Computed values

CoGa3La3 [#12] | r2SCAN | average atomic basin volume of lanthanum from Bader analysis 25.6 Å^3 | average atomic basin volume of cobalt from Bader analysis 17.9 Å^3 | average atomic basin volume of gallium from Bader analysis 25.4 Å^3
MgRu2Si2 [I4/mmm] | r2SCAN | average atomic basin volume of magnesium from Bader analysis 6.5 Å^3 | average atomic basin volume of ruthenium from Bader analysis 21.9 Å^3 | average atomic basin volume of silicon from Bader analysis 14.0 Å^3
Ti2Ni5Pt [Pbam] | r2SCAN | average atomic basin volume of titanium from Bader analysis 8.8 Å^3 | average atomic basin volume of nickel from Bader analysis 12.1 Å^3 | average atomic basin volume of platinum from Bader analysis 18.3 Å^3
NH4PdCl3 [P-4m2] | r2SCAN | average atomic basin volume of nitrogen from Bader analysis 14.9 Å^3 | average atomic basin volume of hydrogen from Bader analysis 3.0 Å^3 | average atomic basin volume of palladium from Bader analysis 15.0 Å^3 | average atomic basin volume of chlorine from Bader analysis 26.6 Å^3
AlMn4Ti5 [#123] | r2SCAN | average atomic basin volume of titanium from Bader analysis 10.7 Å^3 | average atomic basin volume of manganese from Bader analysis 17.2 Å^3 | average atomic basin volume of aluminum from Bader analysis 18.6 Å^3
FrTi3F9 [C2/m] | r2SCAN+U | average atomic basin volume of francium from Bader analysis 38.4 Å^3 | average atomic basin volume of titanium from Bader analysis 8.8 Å^3 | average atomic basin volume of fluorine from Bader analysis 15.4 Å^3
Bi4InSr2 [#139] | r2SCAN+rVV10 | average atomic basin volume of strontium from Bader analysis 20.9 Å^3 | average atomic basin volume of indium from Bader analysis 29.0 Å^3 | average atomic basin volume of bismuth from Bader analysis 41.6 Å^3
BaEu6H2Si3B6O26 [P6mm] | r2SCAN | average atomic basin volume of barium from Bader analysis 24.1 Å^3 | average atomic basin volume of europium from Bader analysis 14.8 Å^3 | average atomic basin volume of hydrogen from Bader analysis 1.9 Å^3 | average atomic basin volume of silicon from Bader analysis 2.7 Å^3 | average atomic basin volume of boron from Bader analysis 1.2 Å^3 | average atomic basin volume of oxygen from Bader analysis 13.3 Å^3
GaHfIr [#189] | r2SCAN | average atomic basin volume of hafnium from Bader analysis 12.9 Å^3 | average atomic basin volume of iridium from Bader analysis 22.7 Å^3 | average atomic basin volume of gallium from Bader analysis 14.3 Å^3
InOSc3 [#8] | r2SCAN | average atomic basin volume of scandium from Bader analysis 14.3 Å^3 | average atomic basin volume of indium from Bader analysis 38.7 Å^3 | average atomic basin volume of oxygen from Bader analysis 12.7 Å^3
C10H12N2O4S [#2] | r2SCAN+rVV10 | average atomic basin volume of carbon from Bader analysis 8.3 Å^3 | average atomic basin volume of hydrogen from Bader analysis 5.6 Å^3 | average atomic basin volume of oxygen from Bader analysis 14.8 Å^3 | average atomic basin volume of nitrogen from Bader analysis 16.1 Å^3 | average atomic basin volume of sulfur from Bader analysis 24.3 Å^3
Bi2K3PmSe6 [#12] | r2SCAN+rVV10 | average atomic basin volume of potassium from Bader analysis 21.4 Å^3 | average atomic basin volume of promethium from Bader analysis 19.6 Å^3 | average atomic basin volume of bismuth from Bader analysis 23.8 Å^3 | average atomic basin volume of selenium from Bader analysis 38.1 Å^3
HoIS [#59] | r2SCAN+rVV10 | average atomic basin volume of holmium from Bader analysis 15.7 Å^3 | average atomic basin volume of sulfur from Bader analysis 31.7 Å^3 | average atomic basin volume of iodine from Bader analysis 52.5 Å^3
Au6Ca2Sr [#71] | r2SCAN | average atomic basin volume of strontium from Bader analysis 18.8 Å^3 | average atomic basin volume of calcium from Bader analysis 13.2 Å^3 | average atomic basin volume of gold from Bader analysis 28.0 Å^3
In5NiRh4 [#123] | r2SCAN | average atomic basin volume of nickel from Bader analysis 13.9 Å^3 | average atomic basin volume of rhodium from Bader analysis 18.0 Å^3 | average atomic basin volume of indium from Bader analysis 15.2 Å^3
CaSb2F12 [C2] | r2SCAN+rVV10 | average atomic basin volume of calcium from Bader analysis 12.0 Å^3 | average atomic basin volume of antimony from Bader analysis 8.3 Å^3 | average atomic basin volume of fluorine from Bader analysis 15.1 Å^3
Hf6ZnGa [P4/mmm] | r2SCAN | average atomic basin volume of hafnium from Bader analysis 19.1 Å^3 | average atomic basin volume of zinc from Bader analysis 20.7 Å^3 | average atomic basin volume of gallium from Bader analysis 22.7 Å^3
C2CuGaNb4 [#187] | r2SCAN | average atomic basin volume of niobium from Bader analysis 13.5 Å^3 | average atomic basin volume of copper from Bader analysis 17.6 Å^3 | average atomic basin volume of gallium from Bader analysis 19.4 Å^3 | average atomic basin volume of carbon from Bader analysis 11.1 Å^3
Sr(BrO3)2·H2O [#15] | r2SCAN | average atomic basin volume of strontium from Bader analysis 16.9 Å^3 | average atomic basin volume of hydrogen from Bader analysis 1.8 Å^3 | average atomic basin volume of bromine from Bader analysis 14.4 Å^3 | average atomic basin volume of oxygen from Bader analysis 15.4 Å^3
HgNa6O4 [#186] | r2SCAN | average atomic basin volume of sodium from Bader analysis 9.2 Å^3 | average atomic basin volume of mercury from Bader analysis 20.7 Å^3 | average atomic basin volume of oxygen from Bader analysis 21.1 Å^3
BaCa2Zr2O7 [Imm2] | r2SCAN | average atomic basin volume of barium from Bader analysis 23.9 Å^3 | average atomic basin volume of calcium from Bader analysis 11.2 Å^3 | average atomic basin volume of zirconium from Bader analysis 10.4 Å^3 | average atomic basin volume of oxygen from Bader analysis 15.5 Å^3
Ba2Ge2Bi [P4/mbm] | r2SCAN+rVV10 | average atomic basin volume of barium from Bader analysis 28.4 Å^3 | average atomic basin volume of germanium from Bader analysis 30.8 Å^3 | average atomic basin volume of bismuth from Bader analysis 40.9 Å^3
Ba2FeO6Pt [#166] | r2SCAN+U | average atomic basin volume of barium from Bader analysis 22.0 Å^3 | average atomic basin volume of iron from Bader analysis 7.4 Å^3 | average atomic basin volume of platinum from Bader analysis 11.4 Å^3 | average atomic basin volume of oxygen from Bader analysis 12.4 Å^3
Br6KNa3Rb2 [#12] | r2SCAN+rVV10 | average atomic basin volume of rubidium from Bader analysis 28.1 Å^3 | average atomic basin volume of potassium from Bader analysis 22.0 Å^3 | average atomic basin volume of sodium from Bader analysis 10.0 Å^3 | average atomic basin volume of bromine from Bader analysis 45.1 Å^3
Fe4InY4 [#12] | r2SCAN | average atomic basin volume of yttrium from Bader analysis 18.0 Å^3 | average atomic basin volume of iron from Bader analysis 23.7 Å^3 | average atomic basin volume of indium from Bader analysis 28.2 Å^3
Ir2Cu [P-3m1] | r2SCAN | average atomic basin volume of iridium from Bader analysis 14.9 Å^3 | average atomic basin volume of copper from Bader analysis 10.7 Å^3
C11H14Cl2O [#4] | r2SCAN+rVV10 | average atomic basin volume of carbon from Bader analysis 8.7 Å^3 | average atomic basin volume of hydrogen from Bader analysis 6.4 Å^3 | average atomic basin volume of oxygen from Bader analysis 18.5 Å^3 | average atomic basin volume of chlorine from Bader analysis 30.0 Å^3
B2 LaMg [#221] | r2SCAN | average atomic basin volume of lanthanum from Bader analysis 32.9 Å^3 | average atomic basin volume of magnesium from Bader analysis 30.1 Å^3
C19H17ClO [#4] | r2SCAN+rVV10 | average atomic basin volume of carbon from Bader analysis 10.9 Å^3 | average atomic basin volume of hydrogen from Bader analysis 6.7 Å^3 | average atomic basin volume of oxygen from Bader analysis 14.8 Å^3 | average atomic basin volume of chlorine from Bader analysis 32.1 Å^3
F19Fe10O [#38] | r2SCAN+U | average atomic basin volume of iron from Bader analysis 9.5 Å^3 | average atomic basin volume of oxygen from Bader analysis 14.1 Å^3 | average atomic basin volume of fluorine from Bader analysis 13.3 Å^3
MgCuAu4Zn2 [R-3m] | r2SCAN | average atomic basin volume of magnesium from Bader analysis 5.3 Å^3 | average atomic basin volume of copper from Bader analysis 11.3 Å^3 | average atomic basin volume of gold from Bader analysis 21.4 Å^3 | average atomic basin volume of zinc from Bader analysis 11.7 Å^3
Ca6O17P4Ra [#166] | r2SCAN | average atomic basin volume of radium from Bader analysis 26.7 Å^3 | average atomic basin volume of calcium from Bader analysis 11.7 Å^3 | average atomic basin volume of phosphorus from Bader analysis 2.8 Å^3 | average atomic basin volume of oxygen from Bader analysis 15.3 Å^3